{"compound": "Ge2MgSc2(101) surface", "space_group": "No. 127", "system": "12.0 Å thick", "method": "N12", "density of states within about 0.2 eV of the Fermi energy [states/eV per atom]": 0.499}
{"compound": "RuZn3", "space_group": "No. 139", "method": "HSE12s", "calculated E_g [eV]": 0.0}
{"compound": "Al2C3Ti5", "space_group": "No. 166", "system": "Ru_Al, substituted fraction x = 1/8", "method": "PET-OMat-S (machine-learned potential)", "substitution energy [eV]": 1.1}
{"compound": "Mg2Cd2Se3Te", "space_group": "R3m", "system": "(11-20) surface, 10.8 Å film", "method": "r2SCAN+D3(BJ)-ATM", "remark": "doubtful: it includes the strain energy of another functional's geometry", "surface formation energy [J m⁻²]": 0.5}